Calculated properties

Ca2GeMg2Si [Pmn21, No. 31] by HSE → energy relative to the Pmc21 ordering 0.078 meV per atom
CdMgS2 [Pmn21, No. 31] by HSE → energy relative to the Pmc21 ordering 1.786 meV per atom